Calculated properties

compound	case	method	remark	result
Be at the Σ3 (112)[1-10] symmetric tilt grain boundary in bcc Mo	substituting for Mo 1.4 Å from the boundary plane, one solute atom per 0.73 nm²	r2SCAN	this method missed its lab check	ΔE$_{seg}$ (bulk Mo substitutional reference, negative = exothermic segregation) -0.18 eV
Y-segregated Mo(001)/TiN(001) coincidence interface	solute replacing the most compressed Mo atom, one per 0.79 nm², 8:9 surface-cell coincidence, 45° rotation, strain on TiN -0.7% and -0.7%	r2SCAN	not checked against measurements; an idealized interface, with no sites tried inside the TiN	ΔE$_{seg}$ (bulk Mo substitutional reference, negative = exothermic segregation) -0.44 eV
P segregant at the N-terminated Mo(110)/WC-type TaN(0001) coincidence interface	areal solute density 1/1.05 nm⁻², commensurate 15:14 surface cells, θ = 0.4°, ε(TaN) = 1.4%, -0.7%	r2SCAN	not checked against measurements; an idealized interface, with no sites tried inside the TaN	ΔE$_{seg}$ for the most stable segregation site, bulk Mo substitutional reference (negative = attractive) -0.58 eV